DFT results

- clean Si(100)-p(2×2) with buckled dimers, SiHCl3 adsorbed, supercell area of 1.18 nm²: transition-state theory on HSE06-D3(BJ)//r2SCAN+rVV10 (remark: not checked against measurements) Arrhenius activation energy of molecular desorption (250 °C) 0.50 eV, log10 of the rate constant of molecular desorption in s⁻¹ (150 °C) 9.8, log10 of the rate constant of molecular desorption in s⁻¹ (250 °C) 11.0, log10 of the rate constant of molecular desorption in s⁻¹ (350 °C) 11.7, log10 of the rate constant of molecular desorption in s⁻¹ (450 °C) 12.3
- amorphous Si3N4 surface with 4.3 NH2 nm⁻² and 4.3 NH nm⁻², Mo(CO)6 adsorbed on a full inhibitor layer of trichloro(propyl)silane (bound by Si(nPr)Cl3 + H* → SiC3H7Cl2* + HCl; 2.6 per nm²), supercell area of 1.16 nm²: transition-state theory on rev-vdW-DF2//r2SCAN+rVV10 (remark: not checked against measurements; one patch of a glass that a learned potential made; the slab has a lower form; with estimated vibrations) Arrhenius activation energy of molecular desorption (250 °C) 0.41 eV, log10 of the rate constant of molecular desorption in s⁻¹ (150 °C) 11.5, log10 of the rate constant of molecular desorption in s⁻¹ (250 °C) 12.4, log10 of the rate constant of molecular desorption in s⁻¹ (350 °C) 13.1
- clean W(110), bis(ethylcyclopentadienyl)ruthenium adsorbed on a full inhibitor layer of acetylacetone (enol) (bound by Hacac → C5H7O2* + ½ H2; 2.7 per nm²), less one molecule per cell,, supercell area of 1.48 nm²: transition-state theory on optB88-vdW//r2SCAN+rVV10 (remark: not checked against measurements; with estimated vibrations) Arrhenius activation energy of molecular desorption (250 °C) 1.60 eV, log10 of the rate constant of molecular desorption in s⁻¹ (150 °C) -0.4, log10 of the rate constant of molecular desorption in s⁻¹ (250 °C) 3.3, log10 of the rate constant of molecular desorption in s⁻¹ (350 °C) 5.7
- a-Al2O3 with a surface OH coverage of 7.2 per nm², isopropoxodimethylaluminium adsorbed on a full inhibitor layer of acetic acid (bound by AcOH + OH* → C2H3O2* + H2O; 5.4 per nm²), supercell area of 1.11 nm²: transition-state theory on optB88-vdW//r2SCAN+rVV10 (remark: not checked against measurements; one patch of a glass that a learned potential made; the reference layer relaxed to a lower form; the slab has a lower form; with estimated vibrations) Arrhenius activation energy of molecular desorption (250 °C) 1.44 eV, log10 of the rate constant of molecular desorption in s⁻¹ (150 °C) 5.6, log10 of the rate constant of molecular desorption in s⁻¹ (250 °C) 8.9, log10 of the rate constant of molecular desorption in s⁻¹ (350 °C) 11.1
- clean Cu(111), 1-hexyne adsorbed, supercell area of 0.88 nm²: transition-state theory on rev-vdW-DF2//r2SCAN+rVV10 (remark: this method missed its lab check on desorption) Arrhenius activation energy of molecular desorption (250 °C) 1.51 eV, log10 of the rate constant of molecular desorption in s⁻¹ (150 °C) 0.9, log10 of the rate constant of molecular desorption in s⁻¹ (250 °C) 4.4, log10 of the rate constant of molecular desorption in s⁻¹ (350 °C) 6.7, log10 of the rate constant of molecular desorption in s⁻¹ (450 °C) 8.4
- Cu2O(100) with 5.6 bridging OH per nm² (a model of copper's native oxide), WF6 adsorbed, 1.43 nm² cell: transition-state theory on r2SCAN+rVV10 (remark: not checked against measurements) Arrhenius activation energy of molecular desorption (250 °C) 0.72 eV, log10 of the prefactor of molecular desorption in s⁻¹ (250 °C) 17.0, log10 of the rate constant of molecular desorption in s⁻¹ (150 °C) 8.3, log10 of the rate constant of molecular desorption in s⁻¹ (250 °C) 10.0, log10 of the rate constant of molecular desorption in s⁻¹ (350 °C) 11.1, log10 of the rate constant of molecular desorption in s⁻¹ (450 °C) 11.9
- clean Mo(110), bis(ethylcyclopentadienyl)ruthenium adsorbed on a full inhibitor layer of acetylacetone (enol) (bound by Hacac → C5H7O2* + ½ H2; 3.3 per nm²), less one molecule per cell,, supercell area of 1.54 nm²: transition-state theory on optB88-vdW//r2SCAN+rVV10 (remark: not checked against measurements; with estimated vibrations) Arrhenius activation energy of molecular desorption (250 °C) 0.87 eV, log10 of the rate constant of molecular desorption in s⁻¹ (150 °C) 7.9, log10 of the rate constant of molecular desorption in s⁻¹ (250 °C) 9.9, log10 of the rate constant of molecular desorption in s⁻¹ (350 °C) 11.2
- clean C54-TiSi2(001) surface, MoO2Cl2 adsorbed on a full inhibitor layer of 3-hexyne (bound by hexyne → C6H9* + H*; 2.6 per nm²), supercell area of 1.57 nm²: transition-state theory on rev-vdW-DF2//r2SCAN+rVV10 (remark: not checked against measurements; the slab has a lower form; with estimated vibrations) Arrhenius activation energy of molecular desorption (400 °C) 2.72 eV, log10 of the rate constant of molecular desorption in s⁻¹ (250 °C) -7.0, log10 of the rate constant of molecular desorption in s⁻¹ (400 °C) -1.2, log10 of the rate constant of molecular desorption in s⁻¹ (550 °C) 2.5
- a-Ta2O5 with a surface OH coverage of 4.7 per nm², dimethylbis(methylcyclopentadienyl)hafnium adsorbed, supercell area of 1.27 nm²: transition-state theory on r2SCAN+rVV10 (remark: not checked against measurements; one patch of a glass that a learned potential made; the slab has a lower form) Arrhenius activation energy of molecular desorption (250 °C) 1.32 eV, log10 of the prefactor of molecular desorption in s⁻¹ (250 °C) 18.4, log10 of the rate constant of molecular desorption in s⁻¹ (150 °C) 2.6, log10 of the rate constant of molecular desorption in s⁻¹ (250 °C) 5.7, log10 of the rate constant of molecular desorption in s⁻¹ (350 °C) 7.7, log10 of the rate constant of molecular desorption in s⁻¹ (450 °C) 9.1
- bare TiN(100) slab, MoOCl4 adsorbed on a full inhibitor layer of aniline (bound by aniline → C6H6N* + ½ H2; 4.5 per nm²), supercell area of 1.78 nm²: transition-state theory on rev-vdW-DF2//r2SCAN+rVV10 (remark: not checked against measurements; its electronic state is in doubt; the adsorbed precursor is ionized, so this holds only at about one per cell; with estimated vibrations) Arrhenius activation energy of molecular desorption (400 °C) 0.98 eV, log10 of the rate constant of molecular desorption in s⁻¹ (250 °C) 7.1, log10 of the rate constant of molecular desorption in s⁻¹ (400 °C) 9.2, log10 of the rate constant of molecular desorption in s⁻¹ (550 °C) 10.6
- a-HfO2 with a surface OH coverage of 6.7 per nm², tetrakis(dimethylamido)hafnium adsorbed on a full inhibitor layer of 3-hexyne (bound by hexyne + H* → C6H11*; 2.5 per nm²), supercell area of 1.19 nm²: transition-state theory on HSE06-D3(BJ)//r2SCAN+rVV10 (remark: not checked against measurements; one patch of a glass that a learned potential made; with estimated vibrations) Arrhenius activation energy of molecular desorption (250 °C) 0.67 eV, log10 of the rate constant of molecular desorption in s⁻¹ (150 °C) 11.1, log10 of the rate constant of molecular desorption in s⁻¹ (250 °C) 12.6
- hydroxylated m-ZrO2(-111) surface (4.5 bridging OH/nm²), bis(ethylcyclopentadienyl)ruthenium adsorbed on a full inhibitor layer of acetylacetone (enol) (bound by Hacac + OH* → C5H7O2* + H2O; 3.0 per nm²), supercell area of 1.33 nm²: transition-state theory on r2SCAN+rVV10 (remark: not checked against measurements; with estimated vibrations) Arrhenius activation energy of molecular desorption (250 °C) 0.59 eV, log10 of the prefactor of molecular desorption in s⁻¹ (250 °C) 18.2, log10 of the rate constant of molecular desorption in s⁻¹ (150 °C) 11.1, log10 of the rate constant of molecular desorption in s⁻¹ (250 °C) 12.5
- bare Ru(0001), bis(ethylcyclopentadienyl)ruthenium adsorbed on a full inhibitor layer of aniline (bound by aniline → C6H6N* + ½ H2; 1.9 per nm²), 1.57 nm² cell: transition-state theory on r2SCAN+rVV10 (remark: not checked against measurements; with estimated vibrations) Arrhenius activation energy of molecular desorption (250 °C) 0.92 eV, log10 of the prefactor of molecular desorption in s⁻¹ (250 °C) 18.2, log10 of the rate constant of molecular desorption in s⁻¹ (150 °C) 7.2, log10 of the rate constant of molecular desorption in s⁻¹ (250 °C) 9.3, log10 of the rate constant of molecular desorption in s⁻¹ (350 °C) 10.8
- clean Pt(111), HfCl4 adsorbed on a full inhibitor layer of bis(dimethylamino)dimethylsilane (bound by SiMe2(NMe2)2 → SiC6H17N2* + ½ H2; 1.2 per nm²), supercell area of 1.67 nm²: transition-state theory on r2SCAN+rVV10 (remark: not checked against measurements; with estimated vibrations) Arrhenius activation energy of molecular desorption (250 °C) 2.77 eV, log10 of the prefactor of molecular desorption in s⁻¹ (250 °C) 17.2, log10 of the rate constant of molecular desorption in s⁻¹ (150 °C) -15.8, log10 of the rate constant of molecular desorption in s⁻¹ (250 °C) -9.5, log10 of the rate constant of molecular desorption in s⁻¹ (350 °C) -5.2
- a-SiO2 with a surface OH coverage of 4.1 per nm², tricarbonyl(2,3-dimethylbutadiene)ruthenium adsorbed on a full inhibitor layer of bis(dimethylamino)dimethylsilane (bound by SiMe2(NMe2)2 + H* → SiC4H12N* + C2H7N; 2.1 per nm²), supercell area of 1.45 nm²: transition-state theory on r2SCAN+rVV10 (remark: not checked against measurements; one patch of a glass that a learned potential made; the slab has a lower form; with estimated vibrations) Arrhenius activation energy of molecular desorption (250 °C) 0.62 eV, log10 of the prefactor of molecular desorption in s⁻¹ (250 °C) 18.4, log10 of the rate constant of molecular desorption in s⁻¹ (150 °C) 11.0, log10 of the rate constant of molecular desorption in s⁻¹ (250 °C) 12.4
- amorphous TiO2 with 4.1 OH per nm², MoO2Cl2 adsorbed on a full inhibitor layer of butanethiol (bound by BuSH + OH* → C4H9S* + H2O; 2.7 per nm²), less one molecule per cell,, 1.46 nm² cell: transition-state theory on ωB97M-V//r2SCAN+rVV10 (remark: not checked against measurements; one patch of a glass that a learned potential made; with estimated vibrations) Arrhenius activation energy of molecular desorption (400 °C) 1.50 eV, log10 of the rate constant of molecular desorption in s⁻¹ (250 °C) 3.4, log10 of the rate constant of molecular desorption in s⁻¹ (400 °C) 6.7, log10 of the rate constant of molecular desorption in s⁻¹ (550 °C) 8.7
- clean Co(0001), bis(cyclopentadienyl)cobalt adsorbed on a full inhibitor layer of bis(dimethylamino)dimethylsilane (bound by SiMe2(NMe2)2 → SiC6H17N2* + ½ H2; 0.7 per nm²), supercell area of 1.47 nm²: transition-state theory on r2SCAN+rVV10 (remark: not checked against measurements; with estimated vibrations) Arrhenius activation energy of molecular desorption (250 °C) 0.90 eV, log10 of the prefactor of molecular desorption in s⁻¹ (250 °C) 16.5, log10 of the rate constant of molecular desorption in s⁻¹ (150 °C) 5.7, log10 of the rate constant of molecular desorption in s⁻¹ (250 °C) 7.8, log10 of the rate constant of molecular desorption in s⁻¹ (350 °C) 9.1